- the reaction Mo(acac)2* + O* → Mo(acac)* + CH3C(O)2CHC(CH3)O* on Mo(321), acac: acetylacetonate: harmonic transition-state theory on rev-vdW-DF2 (remark: this method missed its lab check on barriers; a much lower path may exist; only an estimate, as no saddle converged) log10 of the forward rate coefficient in s⁻¹ per surface site at 200 °C, for unit coverages of the reactants -12.7, log10 of the forward rate coefficient in s⁻¹ per surface site at 300 °C, for unit coverages of the reactants -8.1, log10 of the forward rate coefficient in s⁻¹ per surface site at 400 °C, for unit coverages of the reactants -4.8, log10 of the reverse rate constant in s⁻¹ at 300 °C, per site at unit coverages -3.0
- the reaction RuCl2(CO)* → RuCl(CO)* + Cl* on Ru(0001): harmonic transition-state theory on rev-vdW-DF2 (remark: this method missed its lab check on barriers; the saddle is mainly another motion than the bond's breaking) 200 °C forward rate constant, log10(k/s⁻¹) 11.9, 300 °C forward rate constant, log10(k/s⁻¹) 12.1, 400 °C forward rate constant, log10(k/s⁻¹) 12.2, log10 of the reverse rate constant in s⁻¹ at 300 °C, per site at unit coverages 5.6